First-principles data

Q: What does r2SCAN meta-GGA give for an interstitial Mo atom in zinc-blende GaP?
A: The distance from the Mo atom to its nearest neighbour, Ga (charge +2) is 2.52 Å, the distance from the Mo atom to its nearest neighbour, Ga (charge +1) is 2.49 Å and the distance from the Mo atom to its nearest neighbour, Ga (charge 0) is 2.48 Å.